Calculated properties

| formula | case | method | remark | thermodynamic charge-state transition energy (+2/0) from the valence band top of Al0.25Ga0.75N [eV] |
|---|---|---|---|---|
| an O vacancy near the interface of SiO2 on the polar faces of Al0.25Ga0.75N | 4.1 Å into the amorphous SiO2 from interface 2, the N face, (000-1), of Al0.25Ga0.75N against SiO2, at a site bonded to 2 Si | TASK | one site in one model; the same calculation in HSE06 missed its lab check | 0.89 |